wurtzite-type Al0.75Sc0.25N with lanthanum substituted on 16.7% of the cation sites, (0001) film, equibiaxial strain -2%, one SQS realization (Al28Sc12La8N48), lowest unconstrained path found for polarization switching in 48 f.u. / LDA (remark: not checked against measurements; the path passes a structure below both polar states) / energy barrier to polarisation reversal, ΔE_b 28.9 meV per formula unit
polar orthorhombic (Pca21) ZrO2 with Sc on 6.25% of the cation sites and Ta on 6.25% of the cation sites, zero stress, single Zr28Sc2Ta2O64 SQS, homogeneous polarization switching via Pbcm, O ions crossing the cation planes / LDA (remark: not checked against measurements) / energy barrier to polarisation reversal, ΔE_b 128.0 meV per formula unit / energy difference between the reversed and initial states at fixed dopant positions 0.2 meV per formula unit / spontaneous polarization P_s (half the switched charge along c) 66.5 μC/cm²
Hf0.5Zr0.5O2 (polar orthorhombic Pca2₁) doped with In on 12.5% of the cation sublattice and charge-balanced by vacancies on 3.12% of O sites, zero stress, single Hf14Zr14In4O62 SQS, homogeneous polarization switching via Pbcm, O ions crossing the cation planes / r2SCAN+rVV10 (remark: not checked against measurements) / energy barrier to polarisation reversal, ΔE_b 175.4 meV per formula unit / energy difference between the reversed and initial states at fixed dopant positions 20.2 meV per formula unit / spontaneous polarization P_s (half the switched charge along c) 71.2 μC/cm²
wurtzite-type GaN with gadolinium substituted on 16.7% of the cation sites, (0001) film, equibiaxial strain -3%, one SQS realization (Ga40Gd8N48), lowest unconstrained path found for polarization switching in 48 f.u. / GGA-PBEsol (remark: not checked against measurements) / energy barrier to polarisation reversal, ΔE_b 93.2 meV per formula unit